Simulation summary

one-shot HSE06 on r²SCAN+rVV10 orbitals and geometries predicts that an unsupported 6-cation-layer (001) slab cleaved from ferroelectric o-HfO₂ (Pca21) (polar direction c, O → 2 F exchanges at a density of 1 per 26 Å² per surface, face signs follow the as-cut polarization) (remark: not checked against measurements; the film left that phase as it relaxed, and what it became depends on the search) has an excess energy normalised to surface area, averaged over both sides, taking the crystal and free HF and H₂O at 0 K as zero of -0.221 J/m² and an E_rel w.r.t. bulk monoclinic P21/c, HF(g) and H₂O(g) at 0 K of 11.5 meV per cation.
LDA on r²SCAN+rVV10 geometries gives an unsupported 7-cation-layer (001) slab cleaved from ferroelectric o-Hf₀.₅Zr₀.₅O₂ (Pca21) (alternately stacked Hf and Zr planes, polar direction parallel to c, bare faces designated by the polarization of the bulk-truncated slab) (remark: not checked against measurements; the film left that phase as it relaxed, and what it became depends on the search) a slab energy in excess of the bulk crystal divided by the total area of both surfaces of 1.727 J/m², a ΔE vs. bulk monoclinic (P21/c) of 451.0 meV per cation and an E_vac(P+ face) − E_vac(P− face) of 0.07 eV.